DFT results

DFT (PBEsol) gives CaZr$_{2}$Ru$_{2}$ (I4/mmm) (remark: without LO-TO splitting) a top zone-centre optical mode of 234 cm⁻¹.
r2SCAN meta-GGA predicts that AuAlSe$_{2}$ (P4$_{2}$/m) (constrained to the AgAlSe$_{2}$ lattice) has an avg. NN distance r$_{NN}$ of 2.425 angstrom.
r2SCAN meta-GGA predicts that LaZn$_{3}$Ge (Cm) (constrained to the LaAu$_{3}$Ge lattice) has a DOS near E$_{F}$ (about ±0.2 eV) of 0.506 states/eV per atom.
DFT-LDA predicts that ZrPt2Se4Te2 (P3m1) (remark: doubtful: it includes the strain energy of another functional's geometry) has an enthalpy of formation of -0.63 eV atom⁻¹.
PET-OMat-S (machine-learned potential) predicts that NiZnSi (Imma) has an enthalpy of formation of -0.15 eV atom⁻¹.
HSE06 hybrid DFT gives Ti4AlSiC2 (P-6m2) a calculated E$_{g}$ of 0.00 eV.
AM05 predicts that Ag$_{2}$ZnGeTe$_{4}$ (I-42m) has a calculated E$_{g}$ of 0.00 eV.
r2SCAN meta-GGA gives Sc$_{2}$InGaO$_{6}$ (P-3m1) a V/N of 12.3 Å^3/atom.
PET-OMAD-S (machine-learned potential) predicts that CaScTiPt$_{2}$ (I-4m2) has a C$_{44}$ of 23.80 GPa, a ν (Hill average) of 0.384, an aggregate compressional wave velocity V$_{P}$ of 4.031 km s⁻¹, a transverse elastic wave velocity in the polycrystal of 1.752 km s⁻¹ and an elastic-constant Debye temperature T$_{D}$ of 214.5 K.
PET-OMat-S (machine-learned potential) gives rutile HfO$_{2}$ ((001) in-plane biaxial strain of +2%, no out-of-plane cell relaxation) an E(ε) − E(0) of 13.43 meV atom⁻¹ and a mean in-plane stress (negative in compression) of 8.052 GPa.
DFT (PBEsol) predicts that KRbNa$_{2}$Cd$_{2}$Te$_{4}$ (C222) has a hole conductivity effective mass (directional harmonic mean) of 0.298 m₀, a Voigt–Reuss–Hill shear modulus of 7.01 GPa, a Young's modulus E in the Hill approximation of 18.68 GPa, a max. Γ phonon freq. (computed cell) of 216.6 cm⁻¹, a mixing enthalpy with respect to I-4m2 RbNaCdTe$_{2}$ and I-4m2 KNaCdTe$_{2}$ of 0.469 meV atom⁻¹ and a ν (Hill average) of 0.333.
optB88-vdW gives Pt$_{2}$PdGe (Fmmm) (remark: doubtful: the average over energy may be far from the value at the Fermi level itself, and can even change the other way) a DOS near E$_{F}$ (about ±0.2 eV) of 0.207 states/eV per atom.
HSEsol predicts that ZrSn2SSe5 (P3m1) has a calculated E$_{g}$ (direct) of 1.599 eV.
revTPSS gives MgCdHg$_{2}$Te$_{4}$ (P-42m) a V/N of 35.1 Å^3/atom.
DFT (PBEsol) predicts that AlLa$_{2}$ (C2/c) (remark: without LO-TO splitting) has a top zone-centre optical mode of 204 cm⁻¹.
HSE06 hybrid DFT gives InAl$_{2}$NAs$_{2}$ (Imm2) a softest optical mode frequency at q = 0 (negative if unstable) of 103.9 cm⁻¹.
DD-r2SCANH gives NOF (P2$_{1}$2$_{1}$2$_{1}$) (under an applied pressure of 3 GPa) (remark: doubtful: the cells may differ in a second way, such as a distortion that only some of them made, so their differences needn't come from the stated change) a calculated E$_{g}$ (direct) of 5.976 eV.
r2SCAN+D3(BJ) gives BeHg$_{4}$Se$_{5}$ (I-4) (remark: doubtful: it includes the strain energy of another functional's geometry) an enthalpy of formation of -0.35 eV atom⁻¹.
PET-OMat-S (machine-learned potential) predicts that ScZr$_{2}$MgN (P4/mmm) (remark: without LO-TO splitting) has a top zone-centre optical mode of 508 cm⁻¹.
r2SCAN meta-GGA gives Ba2SrGa2O6 (C2/m) a softest optical mode frequency at q = 0 (negative if unstable) of -42.12 cm⁻¹.
r2SCAN meta-GGA predicts that MgInGa$_{4}$Se$_{8}$ (F-43m) has a DOS near E$_{F}$ (about ±0.4 eV) of 0.194 states/eV per atom.
v2-sregTM gives HfVI$_{6}$ (P-31m) (remark: not the ground state) a hole conductivity effective mass (directional harmonic mean) of 1.349 m₀ and a largest local magnetic moment (spin contribution) of 2.460 Bohr magnetons.
DFT (PBEsol) predicts that Pd$_{2}$Au$_{2}$Zn (I4/mmm) has a DOS near E$_{F}$ (about ±0.2 eV) of 0.266 states/eV per atom, a Voigt–Reuss–Hill shear modulus of 46.54 GPa, a Young's modulus E in the Hill approximation of 128.4 GPa, a C$_{11}$ of 227.8 GPa, a C$_{12}$ of 136.7 GPa and a C$_{13}$ of 165.9 GPa.
r2SCAN meta-GGA predicts that AlNiCu (Imma) has a DOS near E$_{F}$ (about ±0.2 eV) of 0.481 states/eV per atom and an orientationally averaged ρλ figure of merit of 11.11 10⁻¹⁶ Ω m².
r2SCAN meta-GGA predicts that ZnIn$_{2}$SnO$_{6}$ (R3) (under uniaxial strain of +2.4% in the [0001] direction, other dimensions fixed) has an E(ε) − E(0) of 4.659 meV atom⁻¹ and a uniaxial stress (+ tensile, − compressive) of 5.061 GPa.
HSEsol predicts that Mg$_{3}$HgS$_{4}$ (Cmmm) has a calculated E$_{g}$ of 1.04 eV.
r2SCAN meta-GGA gives SrO$_{3}$ (Aea2) (remark: without LO-TO splitting) a top zone-centre optical mode of 918 cm⁻¹.
PET-OMat-S+D3(BJ) (machine-learned potential) predicts that AsSBr (P-1) (under an applied pressure of 2 GPa) has a softest optical mode frequency at q = 0 (negative if unstable) of 74.65 cm⁻¹.
vdW-DF-cx predicts that TaNb7 (P4/mmm) (on the lattice of TaW7) has a calculated E$_{g}$ of 0.00 eV.
r2SCAN+SOC predicts that MgInZr$_{8}$Cu$_{2}$ (I4/mmm) has a DOS near E$_{F}$ (about ±0.4 eV) of 0.789 states/eV per atom.
PBEsol0+SOC predicts that Mg$_{2}$AsP$_{7}$ (P1) (-1% equibiaxial strain in (001)) has a calculated E$_{g}$ (direct) of 1.732 eV, an E(ε) − E(0) of 1.511 meV atom⁻¹ and a mean in-plane stress (negative in compression) of -1.253 GPa.
PET-OMat-S (machine-learned potential) gives CsLiCdSe$_{2}$ (I-4m2) a C$_{44}$ of 8.73 GPa, a ν (Hill average) of 0.263, an aggregate compressional wave velocity V$_{P}$ of 2.804 km s⁻¹, a transverse elastic wave velocity in the polycrystal of 1.590 km s⁻¹ and an elastic-constant Debye temperature T$_{D}$ of 170.1 K.